Simulation summary

Q: What does PBE give for HfTi2C3 (#71)?
A: The electronic density of states near the Fermi level (within about 0.4 eV) is 0.159 states/eV per atom.

Task: estimate the PBEsol result for Zr3NbC4 (#166).
Answer: electronic density of states near the Fermi level (within about 0.4 eV) 0.250 states/eV per atom